| Formula | Case | Functional | Remark | Result |
|---|---|---|---|---|
| CHCCHCCH* → CHCCHCC* + H* on Ir(100) | - | harmonic transition-state theory on rev-vdW-DF2 | this method missed its lab check on barriers | log10 of the forward rate coefficient in s⁻¹ at 200 °C 4.1; log10 of the forward rate coefficient in s⁻¹ at 300 °C 5.7; log10 of the forward rate coefficient in s⁻¹ at 400 °C 6.9; log10 of the reverse rate constant in s⁻¹ at 300 °C, per site at unit coverages 6.8 |
| O vacancy with added F near the interface of orthorhombic Hf0.5Zr0.5O2(100) on amorphous SiO2 | within non-crystalline SiO2, 1.9 Å from interface no. 1 | HSE06 hybrid DFT | one site in one model; this method missed its lab check | (+1/-1) charge transition level above the VBM of orthorhombic Hf0.5Zr0.5O2 3.33 eV |
| GeO2/Ge(001) stack (structure 2) | O atom (bonded to 2 Ge at 1.72 to 1.81 Å with an angle of 117°; 2.5 Å from the defect's centre; 3.2 Å into the amorphous GeO2 from the interface) at an O dangling bond (backed by one Ge) (charge -1; 4.4 Å into the amorphous GeO2 from the interface) in a stack | PBEsol ΔSCF on HSE06 geometries | atoms' shifts narrowly missed their lab check; one small model of the interface | ΔEB(O 1s) relative to the same atom in the defect-free system -1.60 eV; initial-state term of ΔEB(O 1s) relative to the same atom in the defect-free model -1.50 eV; final-state (screening) contribution to the O 1s binding energy shift relative to the same atom in the defect-free structure -0.10 eV |
| amorphous In-Zn oxide (In:Zn = 1:5) | Zn atom (bonded to 4 O; to 5 O without the defect; 3.75 Å from the defect) at an O vacancy with one H 4.0 Å away (charge -1; as H on metal; the missing O was bonded to 4 Zn; the metals nearest to the vacant site are In at 1.9 Å, Zn at 2.0 Å, Zn at 2.0 Å, Zn at 2.0 Å and In at 3.2 Å) | HSE06 on r²SCAN geometries | such values missed their lab check; a learned potential made the glass; it may ionize in a larger cell; metals trap two of the electrons, and in HSE06 such forms are almost never as stable as charge +1 | ⁶⁷Zn NMR quadrupolar coupling parameter C_Q 20.5 MHz |